DFT results

r²SCAN predicts that an O atom (bonded to 2 Ga and 1 Zn; 3.94 Å from the defect) at interstitial H (charge -1; as a hydroxyl; nearest metals Ga at 2.4 Å, In at 2.5 Å, In at 2.7 Å, In at 2.9 Å and In at 3.1 Å) in amorphous InGaZnO4 (remark: such values missed their lab check; a learned potential made the glass; metals trap two of the electrons, and in HSE06 such forms are almost never as stable as charge +1; includes a lasting rearrangement of the glass) has a quadrupole coupling C_Q of ¹⁷O of 5.56 MHz and a field-gradient asymmetry η of 0.68.